{"formula": "Ga1 N3 Sc2", "sg": "Cmc21, no. 36", "xc": "DFT-PBEsol", "remark": "doubtful: the cell and its end members may not have kept one structure", "energy of mixing from GaN and ScN in the P63mc structure [meV/atom]": 116.9}